Computed values

Ru(CO)4* → Ru(CO)3* + CO* on H-precovered, Al-terminated RuAl(100) (13.0 H/nm²), simulation cell of 1.07 nm² in the surface plane by rev-vdW-DF2 (remark: this method missed its lab check on clean surfaces' barriers; the saddle has no imaginary mode on a rigid slab; the layer rearranges into a higher form than its reference, and a lower one may exist) → apparent activation barrier, referenced to the gas-phase reactant -2.88 eV, coverage-induced shift of the transition-state energy from its clean-surface value, both relative to the gas phase 0.17 eV
reaction Ru(dmpd)2* → Ru(CH3C(CH)CHC(CH2)CH3)(dmpd)* + H* on Ru(10-15) precovered with 1.2 dmpd per nm², 1.69 nm² cell, dmpd: 2,4-dimethylpentadienyl by RPBE//rev-vdW-DF2 → apparent activation barrier, referenced to the gas-phase reactant 1.24 eV, coverage-induced shift of the transition-state energy from its clean-surface value, both relative to the gas phase 2.46 eV
reaction NiCp(NO)* → Ni(cyclo[CCHCHCHCH])(NO)* + H* on Si-terminated NiSi2(111) precovered with 7.8 Cl per nm², simulation cell of 1.15 nm² in the surface plane by rev-vdW-DF2 (remark: this method missed its lab check on clean surfaces' barriers; the surface itself rearranges; the layer rearranges into a higher form than its reference, and a lower one may exist; any barrier to entering the layer is left out) → apparent activation barrier, referenced to the gas-phase reactant 1.96 eV
decomposition of surface-bound HCOOH to surface-bound COOH and H on Mo(110) with 3.6 coadsorbed PF3 per nm², simulation cell of 1.12 nm² in the surface plane by r²SCAN+rVV10//rev-vdW-DF2 (remark: the same calculation in rev-vdW-DF2 missed its lab check on clean surfaces' barriers; any barrier to entering the layer is left out) → apparent activation barrier, referenced to the gas-phase reactant -1.61 eV
Si3H8* → SiH3SiH2* + SiH3* on Nb-precovered, Si-terminated NbSi2(10-12) (16.9 Nb/nm²), simulation cell of 1.53 nm² in the surface plane by rev-vdW-DF2 (remark: this method missed its lab check on clean surfaces' barriers; the surface itself rearranges; the layer rearranges into a lower form than its reference; the layer is metastable; only an estimate, as no saddle converged; a reactant or product has no intact minimum) → apparent activation barrier, referenced to the gas-phase reactant -2.44 eV
the reaction Ni(tmeda)Cl2* → Ni(tmeda)Cl* + Cl* on Ni/Si-terminated NiSi(111) precovered with 2.6 N(CH3)2 per nm², 1.54 nm² cell, tmeda: tetramethylethylenediamine by rev-vdW-DF2 (remark: this method missed its lab check on clean surfaces' barriers; the barrier may be too high, as the path starts above the reactants' lowest state; any barrier to entering the layer is left out) → apparent activation barrier, referenced to the gas-phase reactant -0.28 eV
AlH2(acac)* → AlH2* + acac* on the Al-terminated NiAl(100) surface, acac: acetylacetonate by rev-vdW-DF2 (remark: this method missed its lab check) → apparent activation barrier, referenced to the gas-phase reactant -2.76 eV
the reaction Rh(Me-amd)(CO)2* → Rh(CO)2* + Me-amd* on Rh(111) precovered with 23.5 B per nm², 1.57 nm² cell, Me-amd: N,N'-dimethylacetamidinate by r²SCAN+rVV10//rev-vdW-DF2 (remark: the same calculation in rev-vdW-DF2 missed its lab check on clean surfaces' barriers; the layer has a lower arrangement that the search missed; the surface itself rearranges; the search may have missed a lower arrangement of the layer; DFT didn't follow the whole path; the slab's lower magnetic state isn't used) → apparent activation barrier, referenced to the gas-phase reactant -2.43 eV
surface reaction H2O* → OH* + H* on the (111) face of iridium at an initial methylcyclopentadienyl (MeCp) coverage of 1.9 nm⁻², simulation cell of 1.61 nm² in the surface plane by rev-vdW-DF2 (remark: this method missed its lab check on clean surfaces' barriers; any barrier to entering the layer is left out) → apparent activation barrier, referenced to the gas-phase reactant 0.27 eV
surface reaction SiH3N(CH3)2* → SiH2N(CH3)2* + H* on CsCl-type RuSi (110), Ru/Si-terminated, carrying 12.3 F per nm² beforehand, simulation cell of 0.97 nm² in the surface plane by RPBE//rev-vdW-DF2 (remark: the layer has a lower arrangement that the search missed; the surface itself rearranges; counts from the reactant's rearranged layer; may include a further rebuilding of the surface; any barrier to entering the layer is left out) → apparent activation barrier, referenced to the gas-phase reactant 0.43 eV
surface reaction Si2Cl6(ad) → SiCl2SiCl3(ad) + Cl(ad) on the Si termination of C54-TiSi2(111) in the presence of 8.8 preadsorbed Br atoms per nm², simulation cell of 1.36 nm² in the surface plane by optB88-vdW//rev-vdW-DF2 (remark: the same calculation in rev-vdW-DF2 missed its lab check on clean surfaces' barriers; the layer has a lower arrangement that the search missed; the barrier may be too high, as the path starts above the reactants' lowest state; the surface itself rearranges; counts from the reactant's rearranged layer; the top may be too high, as its layer is in a higher form than the reactant's; the search may have missed a lower arrangement of the layer; may include a further rebuilding of the surface; the layer is metastable; the barrier may be too low, as DFT didn't follow the whole path) → apparent activation barrier, referenced to the gas-phase reactant 2.54 eV
SiH2I2(ads) → SiHI2(ads) + H(ads) on MoSi2(112) (tetragonal, Si termination, Cl precoverage 8.1 nm⁻²), simulation cell of 1.24 nm² in the surface plane by rev-vdW-DF2 (remark: this method missed its lab check on clean surfaces' barriers; the layer has a lower arrangement that the search missed; the surface itself rearranges; the layer rearranges into a higher form than its reference, and a lower one may exist; may include a further rebuilding of the surface) → apparent activation barrier, referenced to the gas-phase reactant 1.68 eV
the reaction CH3CHCH2* → CH2CHCH2* + H* on Si-terminated PtSi(011) (axes b < a < c) precovered with 15.8 Si per nm², 1.58 nm² cell by RPBE//rev-vdW-DF2 (remark: the barrier may be too high, as the path starts above the reactants' lowest state; the surface itself rearranges; the search may have missed a lower arrangement of the layer) → apparent activation barrier, referenced to the gas-phase reactant 0.81 eV
Si2H6(ads) → SiH3SiH2(ads) + H(ads) on WSi2(112) (tetragonal, Si termination, F precoverage 16.9 nm⁻²), simulation cell of 1.24 nm² in the surface plane by optB88-vdW//rev-vdW-DF2 (remark: the same calculation in rev-vdW-DF2 missed its lab check on clean surfaces' barriers; the layer has a lower arrangement that the search missed; the surface itself rearranges; counts from the reactant's rearranged layer; the top may be too high, as its layer is in a higher form than the reactant's; may include a further rebuilding of the surface) → apparent activation barrier, referenced to the gas-phase reactant 1.15 eV
the reaction Ti(CH3)Cl3* → Ti(CH2)Cl3* + H* on Al-terminated Al3Ti(110) precovered with 17.1 Al per nm², 1.4 nm² cell by rev-vdW-DF2 (remark: this method missed its lab check on clean surfaces' barriers; DFT didn't follow the whole path) → apparent activation barrier, referenced to the gas-phase reactant -0.17 eV
reaction AlCl* → Al* + Cl* on Al/Rh-terminated RhAl(110) precovered with 5.9 Cl per nm², simulation cell of 1.01 nm² in the surface plane by r²SCAN+rVV10//rev-vdW-DF2 (remark: the same calculation in rev-vdW-DF2 missed its lab check on clean surfaces' barriers; any barrier to entering the layer is left out; only an estimate, as no saddle converged) → apparent activation barrier, referenced to the gas-phase reactant -1.22 eV
the reaction SiCl2I2* → SiCl2I* + I* on Si/Ti-terminated Ti5Si3(0001) by r²SCAN+rVV10//rev-vdW-DF2 (remark: the same calculation in rev-vdW-DF2 missed its lab check; run without spin, with rev-vdW-DF2's change with spin added; the program warned about an electronic state; it probably has a faster way to split; a reactant or product has no intact minimum) → apparent activation barrier, referenced to the gas-phase reactant -2.86 eV
the reaction SiH3CH3* → CH3* + SiH3* on Si-terminated IrSi(011) (axes b < a < c) precovered with 4.4 PF3 per nm², 1.57 nm² cell by RPBE//rev-vdW-DF2 → apparent activation barrier, referenced to the gas-phase reactant 3.05 eV, coverage-induced shift of the transition-state energy from its clean-surface value, both relative to the gas phase 1.16 eV
reaction Ni(CH2CHCH2)(Cp)* → Ni(CH2CCH2)(Cp)* + H* on Ni-terminated δ-Ni2Si(100) (axes b < a < c) precovered with 1.9 CH2CHCH2 per nm², simulation cell of 1.05 nm² in the surface plane by r²SCAN+rVV10//rev-vdW-DF2 (remark: the same calculation in rev-vdW-DF2 missed its lab check on clean surfaces' barriers; the layer rearranges into a higher form than its reference, and a lower one may exist; close to its periodic image, so may depend on the cell's size; DFT didn't follow the whole path) → apparent activation barrier, referenced to the gas-phase reactant -1.07 eV
the reaction RhCl(CO)2* → RhCl(CO)* + CO* on Si-terminated MnP-type RhSi(011) (axes b < a < c) precovered with 12.6 H per nm², 1.58 nm² cell by rev-vdW-DF2 (remark: this method missed its lab check on clean surfaces' barriers; the barrier may be too high, as the path starts above the reactants' lowest state; the saddle has no imaginary mode on a rigid slab; the layer rearranges into a higher form than its reference, and a lower one may exist) → apparent activation barrier, referenced to the gas-phase reactant -1.05 eV, coverage-induced shift of the transition-state energy from its clean-surface value, both relative to the gas phase 1.96 eV
dissociation of adsorbed Si2Cl6 into adsorbed SiCl2SiCl3 and Cl on Co/Si-terminated CoSi(100) with 20.5 preadsorbed Co atoms per nm², simulation cell of 1.17 nm² in the surface plane by rev-vdW-DF2 (remark: this method missed its lab check on clean surfaces' barriers; further bonds break past the saddle) → apparent activation barrier, referenced to the gas-phase reactant -0.81 eV
reaction Cu(Me-amd)* → Cu* + Me-amd* on Al-terminated θ-CuAl2(001) precovered with 2.2 Me-amd per nm², 1.83 nm² cell, Me-amd: N,N'-dimethylacetamidinate by RPBE//rev-vdW-DF2 (remark: the layer has a lower arrangement that the search missed; the saddle has no imaginary mode on a rigid slab; the surface itself rearranges; any barrier to entering the layer is left out; the top lies below the separated reactants or products) → apparent activation barrier, referenced to the gas-phase reactant -2.08 eV
Si3H8* → SiH3SiHSiH3* + H* over Si-terminated TaSi2(10-12) in the presence of 7.9 CH3 per nm², simulation cell of 1.53 nm² in the surface plane by RPBE//rev-vdW-DF2 (remark: the layer has a lower arrangement that the search missed; the saddle has no imaginary mode on a rigid slab; the surface itself rearranges; counts from the reactant's rearranged layer; the top may be too high, as its layer is in a higher form than the reactant's; any barrier to entering the layer is left out; the saddle is mainly another motion than the bond's breaking; further bonds break past the saddle) → apparent activation barrier, referenced to the gas-phase reactant 3.27 eV